Task: estimate the r²SCAN result for Bi8CdAg3S15 (P1) (middle dopant–dopant configuration).
Answer: shortest Cd···Cd pair distance d_min 4.666 angstrom

Q: What does rev-vdW-DF2 give for a neutral Ti-on-Mo antisite (next to 6 Mo and 2 Ti) in TiMo8 (I4/mmm) (27-atom cell, Ti-rich) (remark: doubtful: it includes the strain energy of another functional's geometry)?
A: The formation enthalpy is -0.38 eV.

Q: What does PBEsol give for the (11-20) surface of Al4NiYGe2 (R-3m) (6.1 Å thick film)?
A: The specific surface energy is 1.40 J/m2.

Task: estimate the HSE06 result for a neutral S vacancy (site 3 of 3) in Cd2Zn4S3Se3 (P3m1) (48-atom cell).
Answer: mean outward NN displacement Δr around the defect -0.148 angstrom and maximum host-atom displacement 0.707 angstrom

Task: estimate the LDA result for GaAl3Mn4Ir4Fe4 (P-43m).
Answer: net magnetic moment μ 0.69 μ_B/atom

Task: estimate the r2SCAN0 result for BiSn2SbSe6 (R3).
Answer: theoretical VBM–CBM gap 1.11 eV

Task: estimate the LDA result for a substitutional Ni impurity at the Pd site (Ni(Pd)) (site 1 of 2) in AlPd4 (P2_13) (Ni doping level: 6.25%).
Answer: density of states N(E) averaged over approximately EF ± 0.4 eV 0.769 states/eV per atom

Q: What does vdW-DF-cx give for Pd4Ni2Pt3 (Fmm2)?
A: The net magnetic moment μ is 0.31 μ_B/atom.

Q: What does HSE12s give for the (11-20) surface of Hf2Ni3CuAl2 (P3m1) (6.1 Å film)?
A: The theoretical VBM–CBM gap is 0.00 eV.

Task: estimate the r²SCAN result for a substitutional Ni impurity at the Ag site (Ni(Ag)) in HgAgRbSe2 (C2/m) (sublattice concentration 1/6) (remark: doubtful: the moment doesn't fit the electron count, so bands are partly filled on this k-mesh).
Answer: total magnetic moment per cell 1.111 Bohr magnetons and largest local spin magnetic moment μ_spin 1.000 Bohr magnetons

Q: What does r²SCAN give for a neutral Al-on-Rh antisite defect (Al(Rh)) (12-fold site) in AlRh3 (P4/mbm) (cell size N_atoms = 32)?
A: The density of states N(E) averaged over approximately EF ± 0.4 eV is 0.750 states/eV per atom.

Q: What does r²SCAN give for the (001) surface of Zn8Pt2Mn (Immm) (10.5 Å thick film) (remark: not the ground state; doubtful)?
A: The spin polarization P close to the Fermi level is -26.00 %.

Q: What does HSE06 give for a substitutional Pb impurity at the In site (Pb(In)) in InNaSe2 (R-3m) (sublattice concentration 1/7) (remark: doubtful: a hybrid seldom loses a moment, so this one has probably kept a false state from its start)?
A: The theoretical largest energy gap near the Fermi level is 1.329 eV, the theoretical ε(lowest unoccupied) − ε(highest occupied) is 0.000 eV, the total magnetic moment per cell is 0.000 Bohr magnetons and the largest local spin magnetic moment μ_spin is 0.000 Bohr magnetons.

Task: estimate the LDA result for a substitutional Br impurity at the Te site (Br(Te)) in kotulskite (palladium monotelluride) (P6_3/mmc) (sublattice concentration 1/16) (remark: doubtful: it includes the strain energy of another functional's geometry).
Answer: substitutional energy 0.02 eV

Q: What does PBEsol+D3 give for a film, in (0001) orientation, of CuAg3 (thickness ≈ 9 Å)?
A: The density of states N(E) averaged over approximately EF ± 0.2 eV is 0.229 states/eV per atom.

Q: What does HSE06 give for the (001) surface of YGeBi (Cmcm) (12.4 Å thick film)?
A: The theoretical VBM–CBM gap is 0.00 eV.